First-principles data

Formula & Space group & Case & Method & Remark & Result & experiment \\
\hline
Fe$_2$TlSnO$_6$ & R3 & Si$_{\mathrm{Sn}}$, site fraction 1/4 & DFT-PBEsol & - & electronic density of states near the Fermi level (within about 0.4 eV) 0.474 states/eV per atom; near-E$_F$ spin polarization -8.29 %; net spin magnetisation per cell 2.1 Bohr magnetons; maximum local spin moment 3.568 Bohr magnetons & - \\
ScCoZn & P31m & - & TM & - & electronic density of states near the Fermi level (within about 0.4 eV) 0.777 states/eV per atom & - \\
TiAl & Pmma & Zr$_{\mathrm{Ti}}$ (next to 6 Al and 6 Ti), site fraction 1/16 & optB86b-vdW & - & electronic density of states near the Fermi level (within about 0.4 eV) 0.996 states/eV per atom & - \\
Fe$_{15}$Ni & Pm$\bar{3}$m & Cr$_{\mathrm{Fe}}$ (site 4 of 4), site fraction 1/30 & DFT-PBEsol & doubtful & electronic density of states near the Fermi level (within about 0.4 eV) 0.971 states/eV per atom; near-E$_F$ spin polarization 7.05 %; net spin magnetisation per cell 64.49 Bohr magnetons; maximum local spin moment 2.521 Bohr magnetons & - \\
Co$_2$AuSe$_4$ & I4$_1$/amd & - & DFT-r2SCAN & - & electronic density of states near the Fermi level (within about 0.4 eV) 0.409 states/eV per atom & - \\
V$_3$Cr$_3$Mn$_2$ & Pmmm & Va$_{\mathrm{V}}$ (q = 0) (site 3 of 3), periodic cell with 32 atoms & HSEsol & - & electronic density of states near the Fermi level (within about 0.4 eV) 0.542 states/eV per atom & - \\
Ti3Cu3O & Fd-3m & Ag substituting for Cu (6-fold site), 1 in 12 & DFT-PBEsol & - & electronic density of states near the Fermi level (within about 0.4 eV) 0.868 states/eV per atom & - \\
CaLaAl$_2$Si$_2$ & P$\bar{3}$m1 & - & HISS & - & electronic density of states near the Fermi level (within about 0.4 eV) 0.322 states/eV per atom & - \\
TaMoRu3Pt3 & P-6m2 & Pd substituting for Pt, 1 in 9 & DFT (LDA) & - & electronic density of states near the Fermi level (within about 0.4 eV) 0.645 states/eV per atom & - \\
HfCr2 & Fd-3m & - & mBEEF & - & electronic density of states near the Fermi level (within about 0.4 eV) 0.720 states/eV per atom & - \\
AgAl$_7$ & P4/mmm & v$_{\mathrm{Al}}$ (q = 0) (site 4 of 4), periodic cell with 32 atoms & v2-sregTM & - & electronic density of states near the Fermi level (within about 0.4 eV) 0.385 states/eV per atom & - \\
WAl$_4$ & Cm & Sb$_{\mathrm{W}}$ (11-fold site), site fraction 1/6 & N12 & - & electronic density of states near the Fermi level (within about 0.4 eV) 0.296 states/eV per atom & - \\
ScZrSnC & P$\bar{3}$m1 & Lu$_{\mathrm{Sc}}$, site fraction 1/8 & DFT-r2SCAN & - & electronic density of states near the Fermi level (within about 0.4 eV) 0.368 states/eV per atom & - \\
Hf5Te8 & C2/m & - & DFT-HSE06 & - & electronic density of states near the Fermi level (within about 0.4 eV) 0.370 states/eV per atom & - \\
LaCu$_2$O$_4$ & I4$_1$/a & Ag$_{\mathrm{Cu}}$, site fraction 1/8 & DFT-r2SCAN & doubtful: the cells may differ in a second way, such as a distortion that only some of them made, so their differences needn't come from the stated change & electronic density of states near the Fermi level (within about 0.4 eV) 0.147 states/eV per atom; near-E$_F$ spin polarization 61.61 %; maximum local spin moment 0.562 Bohr magnetons & - \\
CaLa$_2$CoBi & P4/mmm & v$_{\mathrm{La}}$ (q = 0), periodic cell with 30 atoms & DFT-HSE06 & - & electronic density of states near the Fermi level (within about 0.4 eV) 0.462 states/eV per atom & - \\
Hf3Ta2NbN6 & P3m1 & neutral Nb-on-Hf antisite (site 2 of 3), 48-atom cell & r²SCAN+SOC & - & electronic density of states near the Fermi level (within about 0.4 eV) 0.282 states/eV per atom & - \\
TaSe$_2$ & P$\bar{6}$m2 & C$_{\mathrm{Se}}$ (site 1 of 4), site fraction 1/32 & DFT-r2SCAN & doubtful: the cells may differ in a second way, such as a distortion that only some of them made, so their differences needn't come from the stated change & electronic density of states near the Fermi level (within about 0.4 eV) 0.522 states/eV per atom & - \\
ordered Hf$_{0.5}$Ti$_{0.5}$Ir$_2$Zn & P4/mmm & v$_{\mathrm{Hf}}$ (q = 0), periodic cell with 32 atoms & r²SCAN+SOC & - & electronic density of states near the Fermi level (within about 0.4 eV) 0.312 states/eV per atom & - \\
Y6VO12 & R-3 & - & r²SCAN+rVV10 & - & electronic density of states near the Fermi level (within about 0.4 eV) 0.365 states/eV per atom; near-E$_F$ spin polarization -39.48 %; maximum local spin moment 0.160 Bohr magnetons & - \\
NbMo$_3$S$_7$Se & Cm & v$_{\mathrm{Mo}}$ (q = 0) (next to 5 S and 1 Se), periodic cell with 24 atoms & HSE06+D3(BJ) & doubtful: the cell, or its vacuum, may be too small for this result & electronic density of states near the Fermi level (within about 0.4 eV) 0.294 states/eV per atom & - \\
Sr2Au2Sb & C2/m & neutral Au interstitial, 30-atom cell & DFT-HSE06 & - & electronic density of states near the Fermi level (within about 0.4 eV) 0.315 states/eV per atom & - \\
Sc$_2$Pt$_3$Al & R$\bar{3}$m & Sc$_{\mathrm{Al}}$ (q = 0), periodic cell with 24 atoms & DFT-PBEsol & - & electronic density of states near the Fermi level (within about 0.4 eV) 0.606 states/eV per atom & - \\
Hf2Cr3Mn & R-3m & - & SCAN+rVV10 & - & electronic density of states near the Fermi level (within about 0.4 eV) 0.748 states/eV per atom & - \\
D019 Mn$_3$Ga & - & - & DFT-HSE06 & not the ground state & electronic density of states near the Fermi level (within about 0.4 eV) 0.507 states/eV per atom; near-E$_F$ spin polarization -49.36 %; maximum local spin moment 4.072 Bohr magnetons & ordered moment 2.4 μB (D0_19, for Mn) \\
PdAu$_2$Cu$_4$Sn$_5$ & P3m1 & - & optB88-vdW & - & electronic density of states near the Fermi level (within about 0.4 eV) 0.402 states/eV per atom & - \\
Ba$_3$LaTe$_4$ & Cmmm & Ca$_{\mathrm{Ba}}$ (site 1 of 2), site fraction 1/12 & HSEsol & - & electronic density of states near the Fermi level (within about 0.4 eV) 0.282 states/eV per atom & - \\
Ti$_2$Ni$_2$Ga & P4/mbm & Ti$_{\mathrm{Ga}}$ (q = 0), periodic cell with 30 atoms & DFT-r2SCAN & - & electronic density of states near the Fermi level (within about 0.4 eV) 0.720 states/eV per atom & - \\
Cd$_4$SnS$_5$ & I4/mmm & - & r²SCAN+D3(BJ)-ATM & - & electronic density of states near the Fermi level (within about 0.4 eV) 0.088 states/eV per atom & - \\
GaAl$_6$P$_3$As$_4$ & C2/m & Zn$_{\mathrm{Al}}$ (next to 5 As and 1 P), site fraction 1/18 & HISS & - & electronic density of states near the Fermi level (within about 0.4 eV) 0.285 states/eV per atom & - \\
Ti$_2$CoCu$_3$Al$_2$ & Pm & Ga$_{\mathrm{Al}}$ (5-fold site), site fraction 1/8 & DFT-PBEsol & - & electronic density of states near the Fermi level (within about 0.4 eV) 0.689 states/eV per atom & - \\
Sc$_6$Al$_2$CO & Fm$\bar{3}$m & Si$_{\mathrm{Al}}$, site fraction 1/8 & r²SCAN+D3(BJ)+SOC & - & electronic density of states near the Fermi level (within about 0.4 eV) 0.468 states/eV per atom & - \\